Calculated properties

[HISS+SOC] In3BN2P2 [P-4m2], +1.5% biaxial strain in the (001) plane: elastic strain energy = 4.144 meV atom⁻¹, average in-plane normal stress (+ tensile, − compressive) = 2.679 GPa